According to r²SCAN, Na₂CaBiF₈ (Pmmm) has an E_form of -3.0 eV atom⁻¹.